DFT results

The (010) surface plane of Ta2O5 in Pmmn (19.5 Å thick layer) was studied in vdW-DF, where its electron affinity (EA) equals 4.49 eV. Measurements on Ta2O5 (phase not stated) find an electron affinity of 3.3 eV.